Q: What does HSE06 hybrid DFT give for monoclinic AlCrW2O8 (Cm) (temperature: 300)?
A: The fractional four-phonon scattering rate Γ4/Γ_tot of heat-carrying phonons at 300 K from the HSE06 Boltzmann transport equation (BTE) is 2.2 % and the mean free path above which phonons carry half of the heat at 300 K (Boltzmann transport, HSE06) is 78.9 nm.

Q: What does ensemble Monte Carlo (on r2SCAN's valleys corrected by HSE06) give for trigonal GaSnS3 (P-31m) (remark: with the atoms held under strain)?
A: The transient electron drift velocity averaged over the initial 50 nm at 100 kV/cm is 2.49 10⁷ cm/s and the electron drift velocity at 100 kV/cm is 0.86 10⁷ cm/s.

Task: estimate the r2SCAN+U result for monoclinic RaMgCrF7 (P21/c) (remark: the magnetic order is undecided).
Answer: maximum magnetic moment on an individual atom 2.37 Bohr magnetons, saturation magnetization 0.26 T and FM stabilisation energy against the most favourable competing order 0.0 meV per magnetic atom

Task: estimate the r2SCAN meta-GGA result for trigonal ScCu2P2 (P-3m1).
Answer: atomic volume 15 Å3/atom

Q: What does r2SCAN meta-GGA give for the (001) face of matlockite-type GdOCl?
A: The surface formation energy is 0.2 J m-2.

Q: What does the Bethe-Salpeter equation for an X-ray absorption spectrum (on r2SCAN's bands) give for tetragonal SrBi2Ta2O9 (remark: at one of O's 4 sites)?
A: The X-ray absorption cross section at the first maximum of the oxygen K edge from the Bethe–Salpeter equation is 1.73 Mb.

Q: What does DFT (PBEsol) give for orthorhombic V3AsN (Cmcm)?
A: The atomic volume is 12 Å3/atom.

Task: estimate the r2SCAN+U result for hexagonal GaVO3 (P63/mmc).
Answer: atomic volume 10 Å3/atom

Task: estimate the r2SCAN meta-GGA result for hexagonal LiCuGe (P-6m2).
Answer: bulk modulus B 73 GPa

Q: What does r2SCAN meta-GGA give for cubic CdPb7 (Fm-3m)?
A: The bulk modulus B is 44 GPa.

Q: What does r2SCAN meta-GGA give for CdBeSe2 (Pna21)?
A: The ρ_calc is 5.22 g/cm³, the E_compound − E_competing phases is 25 meV per atom and the crystal binding energy relative to isolated atoms is 3.31 eV/atom.

Task: estimate the DD-RSH-CAM with spin-orbit coupling result for Ruddlesden–Popper Ba3Zr2O7.
Answer: calculated bandgap 5.9 eV